Computed values

Crystal & Space group & System & Functional & Remark & Result \\
\hline
Zn5V4 & I4/mmm & +0.8% biaxial strain in the (001) plane & MACE-MPA-0 (machine-learned potential) & - & elastic strain energy 0.593 meV/atom; average in-plane stress (tensile positive) 0.854 GPa \\
Hf2Li6O7 & C2/c & -3% biaxial strain in the (001) plane & PET-OMat-S (machine-learned potential) & - & elastic strain energy 16.75 meV/atom; average in-plane stress (tensile positive) -8.876 GPa \\
10H-carborundum & P3m1 & +1.2% uniaxial strain along [1-100] & DFT (PBE) & - & elastic strain energy 2.115 meV/atom; uniaxial stress (tension positive) 5.434 GPa \\
SnGa4O8 & C2/m & +3% biaxial strain in the (100) plane & MACE-MPA-0 (machine-learned potential) & - & elastic strain energy 17.88 meV/atom; average in-plane stress (tensile positive) 7.780 GPa \\
Ru3TiO8 & C2/m & -1% uniaxial strain along [001] & MACE-MPA-0 (machine-learned potential) & - & elastic strain energy 0.319 meV/atom; uniaxial stress (tension positive) -0.935 GPa \\
BiFe2AsO6 & R3 & +2% biaxial strain in the (0001) plane & PET-OMat-S (machine-learned potential) & - & elastic strain energy 6.855 meV/atom; average in-plane stress (tensile positive) 3.980 GPa \\
dhcp aluminium & - & +3% biaxial strain in the (0001) plane & PET-OMat-S (machine-learned potential) & - & elastic strain energy 9.416 meV/atom; average in-plane stress (tensile positive) 2.880 GPa \\
K2TaNbO6 & P4/mmm & -1% biaxial strain in the (001) plane & DFT (PBE) & - & elastic strain energy 3.593 meV/atom; average in-plane stress (tensile positive) -4.693 GPa \\
SiGe2N4 & P2_1/m & +1.5% biaxial strain in the (001) plane, other dimensions held & DFT (PBEsol) & - & elastic strain energy 7.182 meV/atom; average in-plane stress (tensile positive) 6.962 GPa \\
Mn3ZnO7 & R-3 & +2% biaxial strain in the (0001) plane, other dimensions held & MACE-MPA-0 (machine-learned potential) & - & elastic strain energy 10.56 meV/atom; average in-plane stress (tensile positive) 7.050 GPa \\
Y3Sc4GaN8 & Pmmm & +1% uniaxial strain along [100] & r2SCAN meta-GGA & - & elastic strain energy 1.206 meV/atom; uniaxial stress (tension positive) 3.130 GPa \\
ScIn3N4 & Pm-3m & -1.5% biaxial strain in the (001) plane & SCAN & - & elastic strain energy 6.573 meV/atom; average in-plane stress (tensile positive) -5.163 GPa \\
wurtzite SiGe & - & +2% uniaxial strain along [1-100] & DFT-LDA & - & elastic strain energy 4.147 meV/atom; uniaxial stress (tension positive) 3.215 GPa \\
AlGaIn2O6 & P-6m2 & +2% biaxial strain in the (11-20) plane & DFT (PBEsol) & - & elastic strain energy 7.794 meV/atom; average in-plane stress (tensile positive) 5.716 GPa \\
silicon(IV) oxide & P6_222 & -1.2% uniaxial strain along [1-100] & SevenNet-0 (machine-learned potential) & - & elastic strain energy 0.770 meV/atom; uniaxial stress (tension positive) -1.454 GPa \\
Al3TaTi2 & Pmmm & +3% biaxial strain in the (100) plane, other dimensions held & SevenNet-0 (machine-learned potential) & - & elastic strain energy 24.87 meV/atom; average in-plane stress (tensile positive) 7.450 GPa \\
titanium(IV) oxide-B & - & -0.75% biaxial strain in the (100) plane & GFN1-xTB (tight binding) & - & elastic strain energy 0.912 meV/atom; average in-plane stress (tensile positive) -1.877 GPa \\
MoW2Nb & Pmmm & -1% biaxial strain in the (001) plane & DFT (PBE) & doubtful & elastic strain energy 4.472 meV/atom \\
Sn5MgO6 & Cm & +2.4% uniaxial strain along [010], other dimensions held & CHGNet 0.3.0 (machine-learned potential) & - & elastic strain energy 3.087 meV/atom; uniaxial stress (tension positive) 2.066 GPa \\
Sn2SiGeO8 & Pmmm & +0.5% uniaxial strain along [100] & rigid-ion Morse (force field) & - & elastic strain energy 0.295 meV/atom; uniaxial stress (tension positive) 1.815 GPa \\
TaWMo2N2 & P21/m & +3% uniaxial strain along [100], other dimensions held & SevenNet-0 (machine-learned potential) & - & elastic strain energy 11.12 meV/atom; uniaxial stress (tension positive) 9.309 GPa \\
Hg4Zn4CuCo & Cmm2 & -3.6% uniaxial strain along [100] & SevenNet-0 (machine-learned potential) & - & elastic strain energy 5.163 meV/atom; uniaxial stress (tension positive) -2.248 GPa \\
tungsten(IV) sulfide & P6_3/mmc & +3% biaxial strain in the (0001) plane & r2SCAN+D3(BJ)-ATM & - & elastic strain energy 29.83 meV/atom; average in-plane stress (tensile positive) 8.356 GPa \\
MoTeO6 & Pmn2_1 & +2% biaxial strain in the (010) plane, other dimensions held & rev-vdW-DF2 & - & elastic strain energy 7.262 meV/atom; average in-plane stress (tensile positive) 4.902 GPa \\